First-principles data

bare Cu(111), reaction RuO4 → RuO4* (between the inhibitors) at a full inhibitor layer of benzotriazole (bound by benzotriazole → C6H4N3* + ½ H2; 4.7 per nm²), less one molecule per cell,, 1.48 nm² cell, gas at 10 Pa | transition-state theory on optB88-vdW//r2SCAN+rVV10 (remark: not checked against measurements; from a constrained structure, not a true saddle; the adsorbed precursor is ionized, so this holds only at about one per cell; the inhibitors move aside, over an unknown barrier; the top may be a constrained point on the way into the layer; with estimated vibrations) | Arrhenius activation energy of the reaction from the adsorbed state (250 °C) 0.26 eV | log10 of the rate constant of the reaction from the adsorbed state in s⁻¹ (250 °C) 9.5
amorphous Al2O3 with 7.2 OH/nm², reaction O-H* + WCl5 → O-WCl4* + HCl at a full inhibitor layer of acetylacetone (enol) (bound by Hacac + OH* → C5H7O2* + H2O; 3.6 per nm²), cell footprint 1.11 nm², gas pressure set to 10 Pa | transition-state theory on HSE06-D3(BJ)//r2SCAN+rVV10 (remark: not checked against measurements; a surface atom is drawn up, over an unknown barrier; an unconfirmed saddle; one patch of a glass that a learned potential made; the slab has a lower form; with estimated vibrations) | Arrhenius activation energy of the reaction from the adsorbed state (400 °C) 1.55 eV | log10 of the rate constant of the reaction from the adsorbed state in s⁻¹ (400 °C) 0.5 | log10 of the reverse rate constant in s⁻¹ (400 °C) 2.6 | log10 of the reaction probability per collision (400 °C) -11.7
amorphous Si3N4 with 4.3 NH2 and 4.3 NH per nm², carrying the product of Mo(PhEt)2 → Mo(PhEt)* + PhEt, reaction Mo(PhEt)* + H2 → Mo(H2)* + PhEt (with further changes of bonds, with the co-reactant's H-H bond parted), cell footprint 1.16 nm², gas pressure set to 10 Pa | transition-state theory on r2SCAN+rVV10 (remark: not checked against measurements; a lower path may exist; its edge-sharing tetrahedra may be unusually reactive; one patch of a glass that a learned potential made; other bonds change too; the precursor's own reaction is doubtful; the saddle covers only part of the step; the slab has a lower form) | Arrhenius activation energy of the reaction from the adsorbed state (250 °C) 1.56 eV | log10 of the prefactor of the reaction from the adsorbed state in s⁻¹ (250 °C) 11.6 | log10 of the rate constant of the reaction from the adsorbed state in s⁻¹ (250 °C) -3.4 | log10 of the reverse rate constant in s⁻¹ (250 °C) 1.8 | log10 of the reaction probability per collision (250 °C) -16.5
methylated a-SiO2 representing SiOCH, with surface densities of 2.8 nm⁻² for Si-CH3 and 1.4 nm⁻² for OH, reaction O-H* + PH3 → O-PH2* + H2, cell footprint 1.45 nm², gas pressure set to 10 Pa | transition-state theory on optB88-vdW//r2SCAN+rVV10 (remark: r2SCAN+rVV10 missed its lab check on sticking probabilities; one patch of a glass that a learned potential made; the slab may have a lower form) | Arrhenius activation energy of the reaction from the adsorbed state (250 °C) 2.81 eV | log10 of the rate constant of the reaction from the adsorbed state in s⁻¹ (250 °C) -15.9 | log10 of the reverse rate constant in s⁻¹ (250 °C) -13.7 | log10 of the reaction probability per collision (250 °C) -26.6
amorphous WO3 slab with a surface OH density of 4.1 per nm², modeling the native oxide on tungsten, reaction O-H* + Ru(tmm)(CO)3 → O-Ru(CO)3(tmm·H)* (Ru(tmm)(CO)3 = tricarbonyl(trimethylenemethane)ruthenium) at a full inhibitor layer of trimethoxy(propyl)silane (bound by Si(nPr)(OMe)3 + H* → SiC5H13O2* + CH4O; 2.0 per nm²), cell footprint 1.46 nm², gas pressure set to 10 Pa | transition-state theory on r2SCAN+rVV10 (remark: not checked against measurements; a structure isn't fully relaxed; an upper limit; from a constrained structure, not a true saddle; one patch of a glass that a learned potential made; other bonds change too; the true top may be higher; with estimated vibrations) | Arrhenius activation energy of the reaction from the adsorbed state (250 °C) 1.32 eV | log10 of the prefactor of the reaction from the adsorbed state in s⁻¹ (250 °C) 13.0 | log10 of the rate constant of the reaction from the adsorbed state in s⁻¹ (250 °C) 0.3 | log10 of the reaction probability per collision (250 °C) -13.0
bare W(110), reaction SiH2(NEt2)2 → SiH(NEt2)2* + H* (SiH2(NEt2)2 = bis(diethylamino)silane) at a full inhibitor layer of (dimethylamino)trimethylsilane (bound by SiMe3(NMe2) → SiC5H14N* + ½ H2; 2.0 per nm²), less one molecule per cell,, 1.48 nm² cell, gas at 10 Pa | transition-state theory on optB88-vdW//r2SCAN+rVV10 (remark: not checked against measurements; with estimated vibrations) | Arrhenius activation energy of the reaction from the adsorbed state (250 °C) 0.04 eV | log10 of the rate constant of the reaction from the adsorbed state in s⁻¹ (250 °C) 12.6 | log10 of the reverse rate constant in s⁻¹ (250 °C) 11.1 | log10 of the reaction probability per collision (250 °C) 0.0
bare TiN(100), reaction MoO2Cl2 → MoO2Cl* + Cl* at a full inhibitor layer of trimethoxy(phenyl)silane (bound by SiPh(OMe)3 → SiC8H11O2* + CH3O*; 1.1 per nm²), less one molecule per cell,, 1.78 nm² cell, gas at 10 Pa | transition-state theory on optB88-vdW//r2SCAN+rVV10 (remark: not checked against measurements; with estimated vibrations) | Arrhenius activation energy of the reaction from the adsorbed state (400 °C) 0.68 eV | log10 of the rate constant of the reaction from the adsorbed state in s⁻¹ (400 °C) 8.1 | log10 of the reverse rate constant in s⁻¹ (400 °C) 9.6 | log10 of the forward rate per site in s⁻¹, ignoring the reverse reaction (400 °C) 4.2
clean ruthenium (0001) surface, reaction [C2H3O2]* + AlMe2(OiPr) → Me* + [C2H3O2]AlMe(OiPr)* (AlMe2(OiPr) = isopropoxodimethylaluminium) at a full inhibitor layer of acetic acid (bound by AcOH → C2H3O2* + ½ H2; 7.6 per nm²), cell footprint 1.57 nm², gas pressure set to 10 Pa | transition-state theory on rev-vdW-DF2//r2SCAN+rVV10 (remark: not checked against measurements; with estimated vibrations) | Arrhenius activation energy of the reaction from the adsorbed state (250 °C) 1.88 eV | log10 of the rate constant of the reaction from the adsorbed state in s⁻¹ (250 °C) -5.1 | log10 of the reverse rate constant in s⁻¹ (250 °C) -1.7 | log10 of the forward rate per site in s⁻¹, ignoring the reverse reaction (250 °C) -12.4